{"compound": "chromium(II) chloride (CrCl₂)", "space_group": "Pnnm, #58", "method": "r2SCAN+U shifted to the HSE06 gap", "onset of direct absorption at 1 per μm [eV]": 3.63, "calculated onset above band gap [eV]": 0.11, "onset of direct absorption at 10 per μm [eV]": 3.72, "direct absorption at 589 nm [per μm]": 0.00, "efficiency of an ideal solar cell 0.5 μm thick by direct absorption [%]": 0.7}
{"compound": "KNa₂ScCl₆", "space_group": "R3, #146", "method": "r2SCAN+rVV10 shifted to the HSE06 gap", "onset of direct absorption at 1 per μm [eV]": 5.81, "calculated onset above band gap [eV]": 0.01, "onset of direct absorption at 10 per μm [eV]": 5.83, "direct absorption at 589 nm [per μm]": 0.00, "efficiency of an ideal solar cell 0.5 μm thick by direct absorption [%]": 0.0}
{"compound": "silver tetrabromoaluminate (AgAlBr₄)", "space_group": "P4̄2c, #112", "method": "r2SCAN+rVV10 shifted to the HSE06 gap", "onset of direct absorption at 1 per μm [eV]": 4.59, "calculated onset above band gap [eV]": 0.22, "onset of direct absorption at 10 per μm [eV]": 5.56, "direct absorption at 589 nm [per μm]": 0.00, "efficiency of an ideal solar cell 0.5 μm thick by direct absorption [%]": 0.0}
{"compound": "ZnCrP₂O₇", "space_group": "P1̄, #2", "method": "r2SCAN+U shifted to the HSE06 gap", "onset of direct absorption at 1 per μm [eV]": 4.63, "calculated onset above band gap [eV]": 1.03, "onset of direct absorption at 10 per μm [eV]": 6.94, "direct absorption at 589 nm [per μm]": 0.00, "efficiency of an ideal solar cell 0.5 μm thick by direct absorption [%]": 0.1}
{"compound": "Na₂Gd₂MgSi₄O₁₂F₂", "space_group": "P2₁/c, #14", "method": "r2SCAN shifted to the HSE06 gap", "onset of direct absorption at 1 per μm [eV]": 7.00, "calculated onset above band gap [eV]": 0.09, "onset of direct absorption at 10 per μm [eV]": 8.54, "direct absorption at 589 nm [per μm]": 0.00, "efficiency of an ideal solar cell 0.5 μm thick by direct absorption [%]": 0.0}
{"compound": "KTl₂AsCl₆", "space_group": "R3̄, #148", "method": "r2SCAN+rVV10 shifted to the HSE06 gap", "onset of direct absorption at 1 per μm [eV]": 4.43, "calculated onset above band gap [eV]": 0.22, "onset of direct absorption at 10 per μm [eV]": 4.46, "direct absorption at 589 nm [per μm]": 0.00, "efficiency of an ideal solar cell 0.5 μm thick by direct absorption [%]": 0.0}
{"compound": "KTmCl₄", "space_group": "C2/c, #15", "method": "r2SCAN+rVV10 shifted to the HSE06 gap", "remark": "4f levels left out", "onset of direct absorption at 1 per μm [eV]": 6.67, "calculated onset above band gap [eV]": 0.18, "onset of direct absorption at 10 per μm [eV]": 6.86, "direct absorption at 589 nm [per μm]": 0.00, "efficiency of an ideal solar cell 0.5 μm thick by direct absorption [%]": 0.0}
{"compound": "Mg₁₄ZnVO₁₆", "space_group": "Pmmm, #47", "method": "r2SCAN+U shifted to the HSE06 gap", "onset of direct absorption at 1 per μm [eV]": 5.12, "calculated onset above band gap [eV]": 2.23, "onset of direct absorption at 10 per μm [eV]": 5.22, "direct absorption at 589 nm [per μm]": 0.00, "efficiency of an ideal solar cell 0.5 μm thick by direct absorption [%]": 0.2}
{"compound": "Ca₂LaAgF₈", "space_group": "I4/mmm, #139", "method": "r2SCAN shifted to the HSE06 gap", "onset of direct absorption at 1 per μm [eV]": 6.60, "calculated onset above band gap [eV]": 1.05, "onset of direct absorption at 10 per μm [eV]": 8.55, "direct absorption at 589 nm [per μm]": 0.00, "efficiency of an ideal solar cell 0.5 μm thick by direct absorption [%]": 0.0}
{"compound": "scandium oxychloride (ScOCl)", "space_group": "Pmmn, #59", "method": "r2SCAN+rVV10 shifted to the HSE06 gap", "onset of direct absorption at 1 per μm [eV]": 6.08, "calculated onset above band gap [eV]": 0.08, "onset of direct absorption at 10 per μm [eV]": 6.38, "direct absorption at 589 nm [per μm]": 0.00, "efficiency of an ideal solar cell 0.5 μm thick by direct absorption [%]": 0.0}
{"compound": "AlVO3", "space_group": "Pnma", "method": "r2SCAN+U shifted to the HSE06 gap", "onset of direct absorption at 1 per μm [eV]": 3.43, "calculated onset above band gap [eV]": 0.22, "onset of direct absorption at 10 per μm [eV]": 3.70, "direct absorption at 589 nm [per μm]": 0.00, "efficiency of an ideal solar cell 0.5 μm thick by direct absorption [%]": 1.5}
{"compound": "RbLuBeS3", "space_group": "Cmcm", "method": "r2SCAN shifted to the HSE06 gap", "onset of direct absorption at 1 per μm [eV]": 3.73, "calculated onset above band gap [eV]": 0.12, "onset of direct absorption at 10 per μm [eV]": 4.44, "direct absorption at 589 nm [per μm]": 0.00, "efficiency of an ideal solar cell 0.5 μm thick by direct absorption [%]": 0.4}
{"compound": "nchwaningite (Mn₂SiO₃(OH)₂·H₂O)", "method": "r2SCAN+U+rVV10 shifted to the HSE06 gap", "onset of direct absorption at 1 per μm [eV]": 4.99, "calculated onset above band gap [eV]": 0.93, "onset of direct absorption at 10 per μm [eV]": 6.26, "direct absorption at 589 nm [per μm]": 0.00, "efficiency of an ideal solar cell 0.5 μm thick by direct absorption [%]": 0.0}
{"compound": "PbAcO₂Cl", "space_group": "I4mm, #107", "method": "r2SCAN+rVV10 shifted to the HSE06 gap", "onset of direct absorption at 1 per μm [eV]": 4.21, "calculated onset above band gap [eV]": 0.56, "onset of direct absorption at 10 per μm [eV]": 4.56, "direct absorption at 589 nm [per μm]": 0.00, "efficiency of an ideal solar cell 0.5 μm thick by direct absorption [%]": 0.0}
{"compound": "lithium manganese arsenate (LiMnAsO₄)", "space_group": "Pnma, #62", "method": "r2SCAN+U shifted to the HSE06 gap", "onset of direct absorption at 1 per μm [eV]": 4.29, "calculated onset above band gap [eV]": 0.53, "onset of direct absorption at 10 per μm [eV]": 5.79, "direct absorption at 589 nm [per μm]": 0.00, "efficiency of an ideal solar cell 0.5 μm thick by direct absorption [%]": 0.0}
{"compound": "Ge₂VO₆", "space_group": "C2/c, #15", "method": "r2SCAN+U shifted to the HSE06 gap", "onset of direct absorption at 1 per μm [eV]": 2.89, "calculated onset above band gap [eV]": 0.07, "onset of direct absorption at 10 per μm [eV]": 3.30, "direct absorption at 589 nm [per μm]": 0.00, "efficiency of an ideal solar cell 0.5 μm thick by direct absorption [%]": 4.9}
{"compound": "C₁₈H₂₆N₂O₁₀P₂", "space_group": "P1̄, #2", "method": "r2SCAN+rVV10 shifted to the HSE06 gap", "onset of direct absorption at 1 per μm [eV]": 5.18, "calculated onset above band gap [eV]": 0.52, "onset of direct absorption at 10 per μm [eV]": 5.53, "direct absorption at 589 nm [per μm]": 0.00, "efficiency of an ideal solar cell 0.5 μm thick by direct absorption [%]": 0.0}
{"compound": "BiScBr₆", "space_group": "C2, #5", "method": "r2SCAN+rVV10 shifted to the HSE06 gap", "onset of direct absorption at 1 per μm [eV]": 4.21, "calculated onset above band gap [eV]": 0.06, "onset of direct absorption at 10 per μm [eV]": 4.24, "direct absorption at 589 nm [per μm]": 0.00, "efficiency of an ideal solar cell 0.5 μm thick by direct absorption [%]": 0.0}
{"compound": "Rb₂BiSbO₄", "space_group": "C2, #5", "method": "r2SCAN shifted to the HSE06 gap", "onset of direct absorption at 1 per μm [eV]": 3.24, "calculated onset above band gap [eV]": 0.23, "onset of direct absorption at 10 per μm [eV]": 4.31, "direct absorption at 589 nm [per μm]": 0.00, "efficiency of an ideal solar cell 0.5 μm thick by direct absorption [%]": 2.7}
{"compound": "(NH₄)₂Fe₃(P₂O₇)₂·2H₂O", "space_group": "P2₁/c, #14", "method": "r2SCAN+U+rVV10 shifted to the HSE06 gap", "onset of direct absorption at 1 per μm [eV]": 4.57, "calculated onset above band gap [eV]": 0.60, "onset of direct absorption at 10 per μm [eV]": 6.81, "direct absorption at 589 nm [per μm]": 0.00, "efficiency of an ideal solar cell 0.5 μm thick by direct absorption [%]": 0.0}
{"compound": "alpha-lead fluoride", "space_group": "Pnma, #62", "method": "r2SCAN shifted to the HSE06 gap + SOC", "onset of direct absorption at 1 per μm [eV]": 5.45, "calculated onset above band gap [eV]": 0.26, "onset of direct absorption at 10 per μm [eV]": 5.57, "direct absorption at 589 nm [per μm]": 0.00, "efficiency of an ideal solar cell 0.5 μm thick by direct absorption [%]": 0.0}
{"compound": "(C₆H₈N₄)Cl₂", "space_group": "C2/m, #12", "method": "r2SCAN+rVV10 shifted to the HSE06 gap", "onset of direct absorption at 1 per μm [eV]": 3.71, "calculated onset above band gap [eV]": 0.06, "onset of direct absorption at 10 per μm [eV]": 3.73, "direct absorption at 589 nm [per μm]": 0.00, "efficiency of an ideal solar cell 0.5 μm thick by direct absorption [%]": 0.5}
{"compound": "Rb₂TcClF₅", "space_group": "I4mm, #107", "method": "r2SCAN shifted to the HSE06 gap", "onset of direct absorption at 1 per μm [eV]": 4.30, "calculated onset above band gap [eV]": 0.07, "onset of direct absorption at 10 per μm [eV]": 5.88, "direct absorption at 589 nm [per μm]": 0.00, "efficiency of an ideal solar cell 0.5 μm thick by direct absorption [%]": 0.0}
{"compound": "C₂₈H₃₈Cl₂Cu₂N₂P₂PtS₂", "space_group": "P1̄, #2", "method": "r2SCAN+rVV10 shifted to the HSE06 gap", "onset of direct absorption at 1 per μm [eV]": 3.44, "calculated onset above band gap [eV]": 0.10, "onset of direct absorption at 10 per μm [eV]": 3.44, "direct absorption at 589 nm [per μm]": 0.00, "efficiency of an ideal solar cell 0.5 μm thick by direct absorption [%]": 1.5}
{"compound": "FrCoTaO₂F₄", "space_group": "C2, #5", "method": "r2SCAN+U shifted to the HSE06 gap", "onset of direct absorption at 1 per μm [eV]": 4.70, "calculated onset above band gap [eV]": 0.25, "onset of direct absorption at 10 per μm [eV]": 5.77, "direct absorption at 589 nm [per μm]": 0.00, "efficiency of an ideal solar cell 0.5 μm thick by direct absorption [%]": 0.0}
{"compound": "Rb2PuCl5", "space_group": "Pnma", "method": "r2SCAN+rVV10 shifted to the HSE06 gap", "onset of direct absorption at 1 per μm [eV]": 3.55, "calculated onset above band gap [eV]": 0.07, "onset of direct absorption at 10 per μm [eV]": 6.12, "direct absorption at 589 nm [per μm]": 0.00, "efficiency of an ideal solar cell 0.5 μm thick by direct absorption [%]": 0.8}
{"compound": "LiAg₂Br₃", "space_group": "Cc, #9", "method": "r2SCAN+rVV10 shifted to the HSE06 gap", "onset of direct absorption at 1 per μm [eV]": 3.30, "calculated onset above band gap [eV]": 0.08, "onset of direct absorption at 10 per μm [eV]": 4.81, "direct absorption at 589 nm [per μm]": 0.00, "efficiency of an ideal solar cell 0.5 μm thick by direct absorption [%]": 2.3}
{"compound": "Na₂ScCrF₈", "space_group": "Cmmm, #65", "method": "r2SCAN+U shifted to the HSE06 gap", "onset of direct absorption at 1 per μm [eV]": 7.06, "calculated onset above band gap [eV]": 1.67, "onset of direct absorption at 10 per μm [eV]": 8.61, "direct absorption at 589 nm [per μm]": 0.00, "efficiency of an ideal solar cell 0.5 μm thick by direct absorption [%]": 0.0}
{"compound": "Cs₃RbK₂H₆", "space_group": "C2/m, #12", "method": "r2SCAN+rVV10 shifted to the HSE06 gap", "onset of direct absorption at 1 per μm [eV]": 3.51, "calculated onset above band gap [eV]": 0.07, "onset of direct absorption at 10 per μm [eV]": 4.00, "direct absorption at 589 nm [per μm]": 0.00, "efficiency of an ideal solar cell 0.5 μm thick by direct absorption [%]": 1.2}
{"compound": "KHC₄O₄Cl₂", "space_group": "P1, #1", "method": "r2SCAN shifted to the HSE06 gap", "onset of direct absorption at 1 per μm [eV]": 4.43, "calculated onset above band gap [eV]": 0.01, "onset of direct absorption at 10 per μm [eV]": 4.58, "direct absorption at 589 nm [per μm]": 0.00, "efficiency of an ideal solar cell 0.5 μm thick by direct absorption [%]": 0.0}
{"compound": "Pb₂ThCl₈", "space_group": "Cm, #8", "method": "r2SCAN+rVV10 shifted to the HSE06 gap", "onset of direct absorption at 1 per μm [eV]": 4.78, "calculated onset above band gap [eV]": 0.49, "onset of direct absorption at 10 per μm [eV]": 4.97, "direct absorption at 589 nm [per μm]": 0.00, "efficiency of an ideal solar cell 0.5 μm thick by direct absorption [%]": 0.0}
{"compound": "CuTaO3F", "space_group": "P-1", "method": "r2SCAN shifted to the HSE06 gap", "onset of direct absorption at 1 per μm [eV]": 4.32, "calculated onset above band gap [eV]": 0.10, "onset of direct absorption at 10 per μm [eV]": 4.34, "direct absorption at 589 nm [per μm]": 0.00, "efficiency of an ideal solar cell 0.5 μm thick by direct absorption [%]": 0.0}